Calculations on PdRuMgSc in P4mm with DFT (r2SCAN) yield a reflectance (450 nm) of 44 %, a reflectance (550 nm) of 52 %, a reflectance (633 nm) of 61 % and a reflectance (650 nm) of 63 %. With DFT (r2SCAN), we obtain for Zn8Pd4Y in I4/mmm a reflectance (450 nm) of 52 %, a reflectance (550 nm) of 63 %, a reflectance (633 nm) of 70 % and a reflectance (650 nm) of 71 %. With DFT (r2SCAN), we obtain for AuPt5 in P4/mmm a reflectance (450 nm) of 67 %, a reflectance (550 nm) of 73 %, a reflectance (633 nm) of 75 % and a reflectance (650 nm) of 76 %. Calculations on PtPd2Rh2 in Cmcm with DFT (r2SCAN) yield a reflectance (450 nm) of 75 %, a reflectance (550 nm) of 79 %, a reflectance (633 nm) of 81 % and a reflectance (650 nm) of 81 %. With DFT (r2SCAN), we obtain for InZrY2O in P4/mmm a reflectance (450 nm) of 55 %, a reflectance (550 nm) of 53 %, a reflectance (633 nm) of 57 % and a reflectance (650 nm) of 57 %. With DFT (r2SCAN), we obtain for Al6AuBa in P4/mmm a reflectance (450 nm) of 58 %, a reflectance (550 nm) of 53 %, a reflectance (633 nm) of 50 % and a reflectance (650 nm) of 49 %. Calculations on Ti2Mo2Ni in I4/mmm with DFT (r2SCAN) yield a reflectance (450 nm) of 59 %, a reflectance (550 nm) of 59 %, a reflectance (633 nm) of 62 % and a reflectance (650 nm) of 62 %. Calculations on PtRh2Mn in P4/mmm with DFT (r2SCAN) yield a reflectance (450 nm) of 63 %, a reflectance (550 nm) of 68 %, a reflectance (633 nm) of 71 % and a reflectance (650 nm) of 72 %. With DFT (r2SCAN), we obtain for Zn5MgSc6 in Immm a reflectance (450 nm) of 49 %, a reflectance (550 nm) of 51 %, a reflectance (633 nm) of 51 % and a reflectance (650 nm) of 51 %. With DFT (r2SCAN), we obtain for Ni5Ca2Si4 in Fmmm a reflectance (450 nm) of 43 %, a reflectance (550 nm) of 44 %, a reflectance (633 nm) of 48 % and a reflectance (650 nm) of 50 %. Calculations on Ni2TbSi2 in I4/mmm with DFT (r2SCAN) yield a reflectance (450 nm) of 38 %, a reflectance (550 nm) of 37 %, a reflectance (633 nm) of 48 % and a reflectance (650 nm) of 50 %. Calculations on Al4Pd4Ca3 in I-43m with DFT (r2SCAN) yield a reflectance (450 nm) of 50 %, a reflectance (550 nm) of 62 %, a reflectance (633 nm) of 66 % and a reflectance (650 nm) of 66 %. Calculations on ZnIr6Sc5 in Immm with DFT (r2SCAN) yield a reflectance (450 nm) of 37 %, a reflectance (550 nm) of 53 %, a reflectance (633 nm) of 61 % and a reflectance (650 nm) of 62 %. With DFT (r2SCAN), we obtain for K3Hg2 in Immm a reflectance (450 nm) of 42 %, a reflectance (550 nm) of 68 %, a reflectance (633 nm) of 79 % and a reflectance (650 nm) of 79 %. With DFT (r2SCAN), we obtain for SnRh2Ca5 in I4/mcm a reflectance (450 nm) of 50 %, a reflectance (550 nm) of 51 %, a reflectance (633 nm) of 50 % and a reflectance (650 nm) of 51 %. Calculations on Rh8Sr3B6 in Fmmm with DFT (r2SCAN) yield a reflectance (450 nm) of 43 %, a reflectance (550 nm) of 46 %, a reflectance (633 nm) of 47 % and a reflectance (650 nm) of 48 %. Calculations on BiAg8Se6 in R-3 with DFT (r2SCAN) yield a reflectance (450 nm) of 42 %, a reflectance (550 nm) of 39 %, a reflectance (633 nm) of 38 % and a reflectance (650 nm) of 37 %. With DFT (r2SCAN), we obtain for Sc2LaP3 in P-3m1 a reflectance (450 nm) of 38 %, a reflectance (550 nm) of 39 %, a reflectance (633 nm) of 38 % and a reflectance (650 nm) of 38 %. With DFT (r2SCAN), we obtain for Ga2Au2La in P4/nmm a reflectance (450 nm) of 46 %, a reflectance (550 nm) of 59 %, a reflectance (633 nm) of 58 % and a reflectance (650 nm) of 58 %. With DFT (r2SCAN), we obtain for TlAu3Cs4 in Pmm2 a reflectance (450 nm) of 29 %, a reflectance (550 nm) of 25 %, a reflectance (633 nm) of 22 % and a reflectance (650 nm) of 22 %. With DFT (r2SCAN), we obtain for Al3PdY in Pnma a reflectance (450 nm) of 49 %, a reflectance (550 nm) of 52 %, a reflectance (633 nm) of 55 % and a reflectance (650 nm) of 54 %. With DFT (r2SCAN), we obtain for AlFeRh2 in Fm-3m a reflectance (450 nm) of 55 %, a reflectance (550 nm) of 56 %, a reflectance (633 nm) of 52 % and a reflectance (650 nm) of 52 %. Calculations on La3Ni2Al7 in R-3m with DFT (r2SCAN) yield a reflectance (450 nm) of 59 %, a reflectance (550 nm) of 60 %, a reflectance (633 nm) of 58 % and a reflectance (650 nm) of 58 %. Calculations on Zr3Hf2MgN6 in C2/m with DFT (r2SCAN) yield a reflectance (450 nm) of 24 %, a reflectance (550 nm) of 72 %, a reflectance (633 nm) of 80 % and a reflectance (650 nm) of 81 %.